Calculated properties

Ta2MoWS8 (space group Pmm2) was studied in r2SCAN+D3(BJ), where its volumetric mass density equals 6.643 g/cm³, its mean nearest-neighbor separation equals 2.421 Å, its a-axis lattice constant equals 3.254 Å, its lattice parameter b equals 12.22 Å, its c lattice constant equals 5.646 Å and its average distance between Mo and its 6 nearest neighbours equals 2.418 Å.
Within LDA, a F$_{i}^{0}$ center in Cd$_{6}$SSe$_{2}$Te$_{3}$ (space group C222, #21) (24 atoms per supercell, pure elements as reference) (remark: doubtful: it includes the strain energy of another functional's geometry) is found to have a formation energy of -2.67 eV.